DFT results

formula	space group	case	theory	remark	result
Hf1 N5 Y4	I4/m, tetragonal	(110)-oriented surface, film thickness 10.7 Å	LDA	-	N(E) within ~0.2 eV of EF 0.165 states/eV per atom
Hf1 Zr2	P6/mmm, hexagonal	-	MGGAC	-	N(E) within ~0.2 eV of EF 0.602 states/eV per atom; average band velocity magnitude at EF 3.561 10⁵ m/s
Ag1 Cu1 Mg4	I422, tetragonal	(100)-oriented surface, film thickness 9.7 Å	r2SCAN+rVV10	doubtful	N(E) within ~0.2 eV of EF 0.387 states/eV per atom
Ni1 O6 Pt1 Sr2	R3̄, rhombohedral	(112̄0)-oriented surface, film thickness 11.1 Å	LDA	-	N(E) within ~0.2 eV of EF 0.647 states/eV per atom
Al2 Ca1 Ga1	Pnma, orthorhombic	(001)-oriented surface, film thickness 16.9 Å	PBEsol	doubtful	N(E) within ~0.2 eV of EF 0.373 states/eV per atom
Sc3S2	R-3m	(11-20) surface, 3.6 Å film	LDA	-	N(E) within ~0.2 eV of EF 1.478 states/eV per atom
CaHg2	P6/mmm	(11-20) surface, 9.8 Å film	HSEsol	doubtful	N(E) within ~0.2 eV of EF 0.537 states/eV per atom
Fe4 Ir1	I4/m, tetragonal	(110)-oriented surface, film thickness 4.6 Å	PBEsol	-	N(E) within ~0.2 eV of EF 1.082 states/eV per atom; spin polarisation in the vicinity of the Fermi level -35.44 %; maximum local spin moment 2.909 Bohr magnetons
Au2 Sb1	P6₃/mmc, hexagonal	(0001)-oriented surface, film thickness 17.1 Å	PBEsol	-	N(E) within ~0.2 eV of EF 0.435 states/eV per atom
Hf2TlC	P63/mmc	(10-10) surface, 8.6 Å film	HSE06	-	N(E) within ~0.2 eV of EF 0.393 states/eV per atom
Rh5AgIn4	P4/mmm	-	PBEsol	-	N(E) within ~0.2 eV of EF 0.385 states/eV per atom; Hill-averaged shear modulus GH 66.26 GPa; isotropic Young's modulus in the Voigt–Reuss–Hill (VRH) scheme 176.4 GPa; elastic modulus C11 222.5 GPa; elastic modulus C12 153.5 GPa; elastic modulus C13 146.3 GPa
Ag1 Au1 Ge2 La1	I4̄m2, tetragonal	(100)-oriented surface, film thickness 8.7 Å	r2SCAN	-	N(E) within ~0.2 eV of EF 0.469 states/eV per atom